First-principles data

Task: estimate the r2SCAN+rVV10 result for a surface Si atom (bonded to 3 Co, and to N of the adsorbate; 0.1 Å above the adsorbate-free surface's top heavy atom) beside intact adsorbed SiH3(NMe2) on pristine CoSi2(111) terminated by a complete Si–Co–Si triple layer (coverage 0.91 per nm²) (remark: at best metastable, as a reacted form is lower).
Answer: min. Si-Co bond distance 2.29 Å, longest Si–Co bond length 2.30 Å and substrate–adsorbate bond distance d(Si–N) 2.01 Å

Task: estimate the r2SCAN meta-GGA result for Li on Al's site in Al7BN8 [Cm] (an ordered alloy, on the 4b site with 4 N neighbours at a mean 1.90 Å) (remark: this charge state isn't settled).
Answer: m_loc(Li), q = +1, PAW-sphere projection 0.01 μB

Q: What does r2SCAN meta-GGA give for an O atom (bonded to 1 In and 2 Zn; 3.90 Å from the defect) at an O vacancy holding two H (charge 0; as two H on metals; the missing O was bonded to 2 Ga and 1 Zn; nearest metals Ga at 1.8 Å, Ga at 2.4 Å, Zn at 2.6 Å, Ga at 3.0 Å and Ga at 3.6 Å) in amorphous In-Ga-Zn-O (In:Ga:Zn = 1:4:1) (remark: such values missed their lab check; a learned potential made the glass; includes a lasting rearrangement of the glass)?
A: The oxygen-17 quadrupolar coupling C_Q is 4.16 MHz and the electric-field-gradient (EFG) asymmetry η is 0.37.

Q: What does rev-vdW-DF2 give for the dissociation AlH(acac)* → AlH* + acac* on the Al/Ru-terminated RuAl(110) surface (acac: acetylacetonate) (remark: this method puts whole depositions too far uphill)?
A: The reaction energy E_rxn, non-interacting separate adsorbates is 0.87 eV.

Q: What does r2SCAN meta-GGA give for nitrogen trapped by the carbon vacancy in AlTi2C [P6_3/mmc] (N next to 6 Ti) (remark: rough, from a coarse k-mesh)?
A: The relaxation volume is -4.1 Å3.

Q: What does HISS + transition-state theory with r2SCAN prefactors give for hydrogen interstitial (H_i) in a-In-Ga-Zn-O with In:Ga:Zn = 1:1:4 (mean over samples) (remark: a learned potential made the glass; the activation energy is too high, to judge by measurements)?
A: The lg(D / cm² s⁻¹) at 100 °C, Fermi level at EC, with trapping at charge -1 is -20.1 and the lg(D / cm² s⁻¹) at 200 °C, Fermi level at EC, with trapping at charge -1 is -16.1.

Q: What does HSE06 hybrid DFT give for interstitial C near the interface of nitrided SiO2 on 4H-SiC(11-20) (7.3 Å into the 4H-SiC from interface 2, bonded to 1 C + 2 Si at charge +2, bonded to 1 C + 3 Si at charge -2) (remark: one site in one model)?
A: The net spin polarization N↑ − N↓ in charge state +1 is 1 μB, the minimum bond length at the C atom (C–C bond), charge state +1 is 1.303 Å, the atomic charge of C in the intrinsic atomic orbital basis, charge state +1 is -0.52 e and the maximum Hirshfeld spin moment on a single atom (C), charge state +1 is 0.38 μB.

Q: What does B3LYP-D4/C-PCM give for the third transition state in the aqueous cleavage of the W-O bond of WO2(OH)-OWO2OH (a cluster model of WO3) by acetic acid (3 further explicit waters, etchant at 1 mol/L, a path on which the metal first binds the new group; at this point: W-O breaks)?
A: The W–O distance to the leaving group is 3.231 Å and the imaginary-mode frequency νi (magnitude) is 53 cm^-1.

Q: What does PBEsol ΔSCF on r2SCAN+rVV10 geometries give for a C atom (bonded to H and 2 C, and to Ir of the surface; one of 5 alike) of intact adsorbed aniline on pristine iridium (111) substrate (coverage 0.98 per nm²) (remark: not checked against measurements)?
A: The core-level C 1s binding-energy shift (relative to C bonded to H and 2 C in gaseous aniline, a mean over 5 such atoms, after adding the adsorbate-free surface's work function) is 0.15 eV.

Task: estimate the r2SCAN+rVV10 on rescaled r2SCAN geometries result for chlorine in an interstitial position in HfB2 [P6/mmm] (under 1 bar each of HCl and H2, if no compound forms) (remark: not checked against measurements).
Answer: log10 of the chlorine solubility (atoms per host atom) at 100 °C -183.9, log10 of the chlorine solubility (atoms per host atom) at 400 °C -104.4 and log10 of the chlorine solubility (atoms per host atom) at 800 °C -67.5

Q: What does r2SCAN+rVV10 give for a surface Hf atom (bonded to 4 O, and to 2 Cl of the adsorbate; 0.8 Å below the adsorbate-free surface's top heavy atom) beside intact adsorbed BCl3 on bare (001) surface of monoclinic HfO2 (coverage 0.95 per nm²) (remark: the surface is metastable, as it has a lower form; at best metastable, as a reacted form is lower; a bond of the surface opens)?
A: The min. Hf-O bond distance is 1.90 Å, the longest Hf–O bond length is 2.18 Å, the shortest Hf–Cl bond length to the adsorbate is 2.72 Å and the d_max(Hf–Cl) to the adsorbate is 2.79 Å.

Q: What does r2SCAN meta-GGA give for magnesium replacing silicon at the carbon-core 90° Shockley partial basal dislocation in SiC [P6_3mc] (4H polytype, Burgers vector 1/3⟨1-100⟩, line along ⟨11-20⟩, glide plane (0001), core structure: glide set, with the single-period reconstruction, one defect per 12.3 Å of line) (remark: this method missed its lab check in Si)?
A: The segregation energy from the bulk (charge state -2) to the dislocation core (charge state -1), Fermi level at mid-gap, sign chosen so that positive means attraction is 0.93 eV, the segregation energy to the dislocation for charge state 0, sign chosen so that positive means attraction is 1.95 eV, the segregation energy to the dislocation for charge state -1, sign chosen so that positive means attraction is 1.35 eV and the segregation energy to the dislocation for charge state -2, sign chosen so that positive means attraction is 0.99 eV.

Task: estimate the r2SCAN molecular dynamics result for the recoil ejection of Ga from the surface of rearranged form of amorphous InGaZnO4 with OH (kick along the outward normal to the Ga atom, which has 4 Ga-O bonds to the surface and lies 1.74 Å below the highest atom, 1.16 nm² cell at 0 K, one trajectory after a recoil of 16.41 eV) (remark: a learned potential made the glass).
Answer: perpendicular kinetic energy E⊥ of Ga at 70.52 fs 4.45 eV, perpendicular kinetic energy E⊥ of Ga at 87.02 fs 3.21 eV, perpendicular kinetic energy E⊥ of Ga at 105.02 fs 2.35 eV, perpendicular kinetic energy E⊥ of Ga at 124.52 fs 1.80 eV and perpendicular kinetic energy E⊥ of Ga at 148.52 fs 1.49 eV

Q: What does r2SCAN meta-GGA give for Fe on Ga's site next to a vacancy of Ga in wurtzite GaN [P63mc] (in its lowest form at each charge) (remark: the spin is unsure; not checked against measurements)?
A: The V_rel (q = 0) is 2.1 Å3, the formation energy sensitivity to equibiaxial tensile strain in the (001) plane for the defect with charge 0, ∂E_form/∂ε is -53 meV/%, the strain sensitivity of the defect formation energy under [100] uniaxial tensile stress, signed minimum over orientations (q = 0) is -21 meV/% and the rate of change of the formation energy with uniaxial-stress tensile strain along [100], q = 0, highest value over orientations is -11 meV/%.

Task: estimate the r2SCAN+rVV10 result for BF3 on unpassivated, bare Pt(111) (coverage 0.94 per nm², intact).
Answer: deformation energy of the surface 0.00 eV, ΔE_def of the adsorbate 0.01 eV, adsorbate-surface interaction energy E_int at the adsorbed geometry -0.35 eV, non-local van der Waals contribution to the adsorption energy -0.21 eV, ΔZPE of adsorption 0.00 eV and maximum adsorbate vibrational wavenumber (harmonic approximation) 1430 cm^-1

Task: estimate the r2SCAN on r2SCAN+rVV10 geometries result for the reaction Si-O + CH3OH → Si-OCH3 + H-O of one molecule with one Si-O bond in organosilicate glass (SiCOH) with CH3/Si = 1 (Si22C22O33H66 model) (at one 1.63 Å bond picked as typical, with the attacked Si bonded to 3 O and 1 C, and the leaving O to 2 Si at an angle of 148° to the bond) (remark: the same calculation in r2SCAN+rVV10 missed its lab check on reaction energies; the glass is a bond-switching model).
Answer: energy of reaction from the separated gas molecule and glass, negative when energetically favored 0.43 eV

Q: What does HISS give for a near-interface oxygen interstitial in Al2O3/4H-SiC(0001) (0.4 Å into the amorphous Al2O3 from interface 2, the C face, (000-1), of 4H-SiC against Al2O3, bonded to 3 Si at charge +2, bonded to 2 Al + 1 C at charge -2, Fermi level at the VBM of 4H-SiC, against O2 molecules) (remark: one site in one model; includes a wider rearrangement of the stack; the defect moves or rebonds away from this site; its depth differs with its charge; not checked against measurements)?
A: The E_f (q = +2) is -5.51 eV and the E_f (q = +1) is -3.27 eV.

Q: What does r2SCAN meta-GGA give for an additional Cl atom in a-Ru37Ta37N26 (in one cell, at the highest saddle of the easiest endless path, with nearby atoms Ru 2.23, Ru 2.26, Ta 2.37, Ta 2.40, Ru 2.48, Ta 2.90 Å away) (remark: a learned potential made the glass)?
A: The Cl Bader charge is -0.74 e, the rough estimate of the partial volume of chlorine is 19.7 Å3 and the max. host atom displacement (Ta moves most) is 0.99 Å.

Q: What does LC-ωPBE-D3(BJ)/SMD//B3LYP-D4 give for the aqueous cleavage of the Si-O bond of Si(OH)3-OSi(CH3)3 (a cluster model of a silylated oxide or low-k film) by H3PO4 (3 further explicit waters, etchant at 1 mol/L, associative path) (remark: this method missed its lab check; in ωB97M-V/SMD it lies below a neighboring minimum, so is no barrier from that side)?
A: The ΔG‡(TS1) vs. separated reactants (Si–O formation, 25 °C) is 64.8 kJ/mol and the relative free energy ΔG of the Si–O bond-breaking transition state TS5 at 25 °C (separated reactants taken as zero) is 72.2 kJ/mol.

Task: estimate the LAK on r2SCAN geometries result for an O atom (bonded to 2 Ga; 3.60 Å from the defect) at an O vacancy (charge +2; the missing O was bonded to 2 Ga and 2 Zn; nearest metals Ga at 2.2 Å, Ga at 2.4 Å, Zn at 2.5 Å, Zn at 2.8 Å and Ga at 3.4 Å) in amorphous Ga-Zn mixed oxide with a molar Ga-to-Zn ratio of 5:1 (remark: such values missed their lab check; a learned potential made the glass).
Answer: oxygen-17 quadrupolar coupling C_Q 4.95 MHz

Q: What does r2SCAN+rVV10 give for a C atom (bonded to H, 2 C and Mo; C-C 1.45 to 1.48 Å, C-Mo 2.27 Å) of intact adsorbed Mo(C6H6)2 on pristine tungsten (110) substrate (coverage 0.88 per nm²) (remark: partly dissociated, with a bond stretched by over 18%)?
A: The bond distance R(C–H) is 1.09 Å and the height above the topmost non-hydrogen atom of the adsorbate-free surface is 2.9 Å.

Task: estimate the rev-vdW-DF2 result for the reaction Zr(N(CH3)2)3(Cp)* + H* → Zr(N(CH3)2)2(Cp)* + HN(CH3)2* on Si-terminated ZrSi2(021) (axes c < a < b) (remark: this method missed its lab check; the saddle is only one stage's, and another may be higher; DFT didn't follow the whole path).
Answer: activation barrier from reactants adsorbed at infinite separation 1.16 eV

Q: What does r2SCAN on r2SCAN+rVV10 geometries give for a surface O atom (bonded to H and 2 Al, and to Zr of the adsorbate; donating an H bond to O; 1.2 Å below the adsorbate-free surface's top heavy atom) beside intact adsorbed Zr(NMe2)4 on a-Al2O3 (7.2 OH/nm²) (coverage 0.45 per nm²) (remark: one small patch, and a learned potential made the glass; the surface is metastable, as it has a lower form; at best metastable, as a reacted form is lower)?
A: The ground-state QTAIM charge of O is -1.52 e and the net Bader charge of the core-ionized oxygen atom, core-hole charge included is -0.91 e.

Task: estimate the LAK on r2SCAN geometries result for Si3Ge (space group P-4m2) in which B replaces 1.04% of the Si atoms (3.8×10²⁰ cm⁻³) (ordered alloy, periodic array of neutral dopants, site beside 4 Si, at the undoped r2SCAN lattice, site symmetry -42m, no spin-orbit coupling) (remark: not checked against measurements; another form is close in energy, and other methods may prefer it).
Answer: no. of itinerant holes per dopant atom 1